Computed values

Compound, Symmetry, Case, Theory, Work function φ [eV]
FeZr5Sb3, "P63/mcm, No. 193", "(10-11)-oriented surface, outermost layer Zr (out of ZrFe), subsurface Sb, Zr, ZrSb, Zr, Sb, Zr, ZrFe, Sb, Zr, ZrSb, Zr, Sb, ZrFe, Zr, Sb, Zr, ZrSb, Zr, Sb, Zr, ZrFe and Sb", DFT (r2SCAN), 3.60
CuPtNiHf, "I-4m2, No. 119", "(101)-oriented surface, outermost layer half a layer of Ni, subsurface Cu", DFT (r2SCAN), 4.52
Heusler InMnNi2, -, "(100)-oriented surface, outermost layer MnIn, subsurface 2 Ni", DFT (r2SCAN), 4.18
LaTaGe3, P63/mmc, "(10-11) surface, ending in half a plane of Ge over Ta", DFT (r2SCAN), 4.59